Computed values

r²SCAN+D4 predicts that the (110) surface of AgHgBr3 [C2/m] (remark: perhaps lowered by a distortion) has a surface energy γ of 0.1 J/m^2.
r²SCAN+U gives the (112) face of popovite (Cu5O2(AsO4)2) (remark: may be polar) a surface energy γ of 0.6 J/m^2.
DFT-r2SCAN gives the (001) surface of Sr2Ni9Sb [Cmmm] a surface energy γ of 1.4 J/m^2.
r²SCAN+rVV10 gives a (101)-oriented YZnPO surface [P4/nmm] a surface energy γ of 1.2 J/m^2.
DFT-r2SCAN gives the (231) surface of Co4Pt [I4/m] a surface energy γ of 2.2 J/m^2.
DFT-r2SCAN gives a (121)-oriented MgInGaO4 surface [Imma] a surface energy γ of 1.6 J/m^2.
r²SCAN+rVV10 gives a (11-1)-oriented NaSbI4 surface [P2/c] a surface energy γ of 0.2 J/m^2.
DFT-r2SCAN predicts that the (110) surface of YMg4Cu [Cmmm] has a surface energy γ of 0.9 J/m^2.
DFT-r2SCAN predicts that a (101)-oriented Ta2Au surface [P42/mnm] has a surface energy γ of 2.4 J/m^2.
DFT-r2SCAN predicts that a (01-12)-oriented Zn2Al3CrO8 surface [R-3m] (remark: may be polar) has a surface energy γ of 2.0 J/m^2.
r²SCAN+rVV10 predicts that a (010)-oriented CuHg8Cd3Te12 surface [P1] has a surface energy γ of 0.3 J/m^2.
DFT-r2SCAN predicts that a (001)-oriented Lu17Al6RuO36 surface [P1] (remark: may be polar) has a surface energy γ of 1.6 J/m^2.